First-principles data

## cubic TiZn in Fd-3m, #227
r2SCAN results
calculated density: 6.01 g/cc
formation energy with respect to competing phases: 89 meV atom⁻¹
cohesive energy: 3.25 eV per atom
electronic DOS g(EF): 0.46 per eV per atom

## orthorhombic SrZn2As2 in Pnma, #62
HSE06 results
theoretical energy band gap: 1.08 eV

## trigonal Sc2Rh3Ga in P-3m1, #164
r²SCAN, from the Fermi surface results
average Drude plasma frequency: 2.02 eV

## ScMnPt2 in P4/mmm, (111) surface
RPBE results
RPBE adsorption energy of H: -0.24 eV